Computed values

When a free-standing (101) slab of tetragonal (P42/nmc) Hf0.5Zr0.5O2 with 2 cation layers (3.6 x 3.6 x 5.2 Å reference cell for hkl, interleaved Hf and Zr planes, top and bottom surfaces each with 4 H2O adsorbed per 45 Å² cell) is calculated with LDA on r2SCAN+rVV10 geometries (remark: not checked against measurements; it may have no barrier to the lower form; only metastable), the formation energy relative to monoclinic P21/c bulk and gas-phase H2O at 0 K is -388.6 meV per cation.